Simulation summary

the gas-phase dissociative ionization e⁻ + ZrF2(NMe2) → ZrF2 + NMe2⁺ + 2 e⁻ was studied in B2GP-PLYP-D3(BJ)//ωB97X-D3(BJ) (remark: not checked against measurements; a ground state's spin is unsure; the ion is taken intact, though it has a lower isomer), where its minimum energy thermochemically required for the reaction at 0 K equals 13.06 eV.

Within CCSD(T)//ωB97X-D3(BJ), the reaction LaCl2(SH)(g) + e⁻ → LaCl2(g) + SH⁻(g) (remark: not checked against measurements) is found to have a minimum energy thermochemically required for the reaction at 0 K of 1.72 eV.

the electron-induced loss of a singly charged fluorine cation from gas-phase AlOF leaving neutral AlO and 2 free electrons was studied in r2SCAN-D4//ωB97X-D3(BJ) (remark: not checked against measurements), where its minimum energy thermochemically required for the reaction at 0 K equals 23.32 eV.

Within PBE0-D3(BJ)//ωB97X-D3(BJ), the gas-phase dissociative electron attachment e⁻ + Zr(iPr)Cl3 → Zr(iPr)Cl2 + Cl⁻ (remark: not checked against measurements) is found to have a minimum energy thermochemically required for the reaction at 0 K of 1.50 eV.

the dissociative attachment process e + TaCl3Br → Br + TaCl3⁻ in the gas phase was studied in PBE0-D3(BJ)//ωB97X-D3(BJ) (remark: not checked against measurements; a ground state's spin is unsure), where its minimum energy thermochemically required for the reaction at 0 K equals 2.35 eV.

Within PBE0-D3(BJ)//ωB97X-D3(BJ), the gas-phase dissociative ionization e⁻ + GaF3(NHMe2) → GaF3⁺ + HNMe2 + 2 e⁻ (remark: not checked against measurements) is found to have a minimum energy thermochemically required for the reaction at 0 K of 15.46 eV.

Within B2GP-PLYP-D3(BJ)//ωB97X-D3(BJ), the gas-phase dissociative electron attachment e⁻ + GaMe → Ga + CH3⁻ (remark: not checked against measurements) is found to have a minimum energy thermochemically required for the reaction at 0 K of 2.68 eV.

Within B2GP-PLYP-D3(BJ)//ωB97X-D3(BJ), the gas-phase ion-pair formation e⁻ + TiCp(OH)2 → TiCp(OH)⁺ + OH⁻ + e⁻ (remark: not checked against measurements) is found to have a minimum energy thermochemically required for the reaction at 0 K of 9.18 eV.